First-principles data

platinum tin sulfide PtSnS (space group P2_13) | a search for surface states (r²SCAN) | calculated intrusion of empty surface bands into the bulk gap 0.04 eV | calculated extent of occupied surface states into the band gap 0.19 eV | calculated energy range of the band gap covered by surface states 0.23 eV
Ti3P-type Nb3Si (space group P4_2/n), point defect H_i | DFT-r2SCAN | binding energy for single-H insertion 0.49 eV | partial atomic volume of a single added H atom 2.4 Å^3 | total magnetic moment of the cell with one extra H atom relative to the pristine cell 0.00 Bohr magnetons
potassium molybdenum oxide K2MoO4 (space group C2/m), (001) facet | DFT-r2SCAN | E_surf 0.25 J m⁻²
holmium magnesium germanide Ho2MgGe2 (space group P4/mbm) | DFT-r2SCAN | compression modulus 81 GPa